| crystal | system | method | remark | result |
|---|---|---|---|---|
| reaction AlH3(N(CH3)3)* → AlH2(N(CH3)3)* + H* on Al/Cu-terminated η2-CuAl(001) (axes b < c < a) | - | RPBE//rev-vdW-DF2 | this method puts whole depositions too far uphill | reaction energy for separately adsorbed reactants and products 0.23 eV |
| SiH4* dissociation to SiH3* + H* on F/Rh(111) with 11.9 F atoms/nm² | surface cell area 1.01 nm² | r2SCAN+rVV10//rev-vdW-DF2 | not checked against measurements; it may split as it lands; an adsorbed state may be short-lived; the slab's lower magnetic state isn't used | reaction energy for separately adsorbed reactants and products 0.53 eV |
| reaction AlH2(acac)* → AlH2* + acac* on Al/Cu-terminated θ-CuAl2(101) | acac: acetylacetonate | RPBE//rev-vdW-DF2 | this method puts whole depositions too far uphill | reaction energy for separately adsorbed reactants and products 0.07 eV |
| surface reaction Hf(NH)Br4_ads → HfBr4_ads + NH_ads at the Hf/N-terminated (100) surface of HfN | - | rev-vdW-DF2 | this method puts whole depositions too far uphill | reaction energy for separately adsorbed reactants and products 0.94 eV |
| ring-opening step cyclo[CCCHCHCHCH]* → CCHCHCHCHC* on the Si-terminated Mo5Si3(110) surface | - | RPBE//rev-vdW-DF2 | not checked against measurements | reaction energy for separately adsorbed reactants and products 0.95 eV |
| the reaction CH3CH2CH2* → CH3CH2CH* + H* on Si-terminated ZrSi2(021) (axes c < a < b) | - | rev-vdW-DF2 | not checked against measurements | reaction energy for separately adsorbed reactants and products 0.32 eV |
| H loss from adsorbed CH3OH to give CH2OH* and H* on Mo(321) after preadsorption of 2.4 C5H5 per nm² | surface cell area 1.67 nm² | r2SCAN+rVV10//rev-vdW-DF2 | not checked against measurements; the layer has a lower arrangement that the search missed | reaction energy for separately adsorbed reactants and products -0.44 eV |
| amorphous As2Se3 | reaction As-Se + NH3 → As-NH2 + H-Se of one molecule with one As-Se bond, at one 2.41 Å bond picked as typical, with the attacked As bonded to 3 Se, and the leaving Se to 2 As at an angle of 94° to the bond | rev-vdW-DF2 on r2SCAN+rVV10 geometries | the same calculation in r2SCAN+rVV10 missed its lab check on reaction energies; a learned potential made the glass | energy change on reaction, starting from the free gas and the gas-free glass (negative when favoured) 1.16 eV |
| α-AlF3(01-12) decorated with a single added AlF3 unit | ligand transfer F* + SiI(CH3)3 → I* + SiF(CH3)3, which hands I to the added Al atom (originally bonded to 5 F), 1.92 nm² surface cell | rev-vdW-DF2//r2SCAN+rVV10 | not checked against measurements; the product has a lower form | reaction energy from the separated reactants to the separated products 0.73 eV; product desorption energy 1.30 eV |
| a-Al2O3 (7.2 F/nm²) | etch step HCl(g) → Cl (on 1 Al) + H (on 1 O), with the surface's O-Al and O-Al parted (HCl splitting its H-Cl bond, starting over Al and O), 1.11 nm² surface cell | r2SCAN+rVV10 | not checked against measurements; a surface atom is also pulled from its site; one patch of a glass that a learned potential made; the surface is metastable, as it has a lower form | reaction energy from separated reactants to product -1.15 eV |
| Si(111) covered by 1 ML Cl (one per top Si atom) | etch step Cl(g) → Cl (on the site's own Si), with the surface's Si-Si and Si-Si (the named bond) parted, and Si-Cl formed (the first reaction of Cl• near the Si-Si back bond of (*Si)2SiCl2; once the site has reacted with 1 Cl2), 1.15 nm² surface cell | HSE06-D3(BJ)//r2SCAN+rVV10 | not checked against measurements; an adsorbed atom starts beneath the surface; includes the strain of a crowded layer; its electronic state is in doubt; without the halogen atom's spin-orbit coupling | reaction energy from the separated reactants to the product -2.28 eV |
| the reaction SiCl2CH3* → CH3* + SiCl2* on Si-terminated HfSi(210) (axes b < c < a) | - | r2SCAN+rVV10//rev-vdW-DF2 | not checked against measurements | reaction energy for separately adsorbed reactants and products 0.94 eV |
| the reaction Si3H8* + Br* → SiH3SiH2SiH2* + HBr* on Si-terminated Mo3Si(110) precovered with 7.4 Br per nm² | 1.35 nm² cell | optB88-vdW//rev-vdW-DF2 | not checked against measurements; it may split as it lands | reaction energy for separately adsorbed reactants and products 0.40 eV |
| SiHCl3* → SiHCl2* + Cl* on the Ni-terminated (100) surface of δ-Ni2Si (b < a < c setting) with 2.9 CH2CHCH2/nm² preadsorbed | surface cell area 1.05 nm² | optB88-vdW//rev-vdW-DF2 | not checked against measurements; the layer rearranges into a higher form than its reference, and a lower one may exist; a pose with a barely broken bond is lower; an adsorbed state may be short-lived | reaction energy for separately adsorbed reactants and products -0.62 eV |
| elementary step CH2CHCH2* → CH2CCH2* + H* on the Si-terminated (111) surface of NiSi2 at a preadsorbed Si coverage of 2.6 nm⁻² | surface cell area 1.15 nm² | rev-vdW-DF2 | not checked against measurements; the surface itself rearranges | reaction energy for separately adsorbed reactants and products 0.00 eV |
| the reaction Ru(acac)2(CO)2* + O* → Ru(acac)2(CO)* + CO2* on Ru(10-15) | acac: acetylacetonate | RPBE//rev-vdW-DF2 | this method puts whole depositions too far uphill | reaction energy for separately adsorbed reactants and products -0.68 eV |
| the reaction SiH2I2* → SiHI2* + H* on Ni/Si-terminated NiSi(111) precovered with 1.9 dmap per nm² | 1.54 nm² cell, dmap: 1-dimethylamino-2-propoxide | r2SCAN+rVV10//rev-vdW-DF2 | not checked against measurements; the layer rearranges into a lower form than its reference; the layer has a lower arrangement that the search missed | reaction energy for separately adsorbed reactants and products -1.37 eV |
| hydroxylated monoclinic HfO2(-111) surface with terminal and bridging OH densities of 2.3 and 2.3 nm⁻², respectively | reaction O-H* + MoCl5 → O-MoCl4* + HCl (first ligand exchange), 1.31 nm² surface cell | HSE06-D3(BJ)//r2SCAN+rVV10 | not checked against measurements | reaction energy from separated reactants to separated products -2.54 eV; ΔE_rxn from the separated reactants to the adsorbed products, prior to desorption -3.17 eV; desorption energy of the gaseous product 0.63 eV |
| ring-opening step cyclo[C(CH2CH3)(O)CHCCCH]* -> CH3CH2C(O)CHCCCH* on the Ir(100) surface | - | RPBE//rev-vdW-DF2 | not checked against measurements | reaction energy for separately adsorbed reactants and products -0.32 eV |
| Ge(100)-(2×1) slab fully H-capped at the dimers, one H per dimer atom | etch step (*Ge)2GeBr2 + Br(g) → (*Ge)GeBr3 + *Ge• (Br• breaking the Ge-Ge back bond; once the site has reacted with 1 HBr), 1.28 nm² surface cell | HSE06-D3(BJ)//r2SCAN+rVV10 with a ωB97M-V cluster correction | not checked against measurements; the path was followed in a higher electronic state; without the halogen atom's spin-orbit coupling | reaction energy from the separated reactants to the product -1.17 eV |
| Si0.5Ge0.5(100)-(2×1), with one F on each dimer atom | etch step (*Si)GeF3 + F(g) → *Si• + GeF4(g) (F• breaking the last Ge-Si back bond, from the Ge side; once the site has reacted with 2 F2), at a site where one Ge atom starts bonded to F at 1.70, F at 1.75, F at 1.75, F at 2.28, Si at 2.37 Å, 1.22 nm² cell | RPBE//r2SCAN+rVV10 | not checked against measurements; one random arrangement of the alloy | reaction energy from the separated reactants to the separated products -3.70 eV |
| elementary step RuCl2(CO)3* + AlH3* → RuCl(CO)3* + AlH3Cl* on Al/Ru-terminated RuAl(110) | - | r2SCAN+rVV10//rev-vdW-DF2 | this method puts whole depositions too far uphill; the slab's lower magnetic state isn't used | reaction energy for separately adsorbed reactants and products -0.59 eV |
| the reaction HN(CH3)2* → N(CH3)2* + H* on Sc/Si-terminated ScSi(010) (axes c < a < b) | - | RPBE//rev-vdW-DF2 | not checked against measurements | reaction energy for separately adsorbed reactants and products -0.32 eV |
| cyclo[CH(SiCl)CHCHCHCH]* ⟶ (Cp)* + SiCl* on Ti5Si3(0001) with mixed Si/Ti termination | - | r2SCAN+rVV10//rev-vdW-DF2 | not checked against measurements; run without spin, with rev-vdW-DF2's change with spin added; the program warned about an electronic state | reaction energy for separately adsorbed reactants and products -0.88 eV |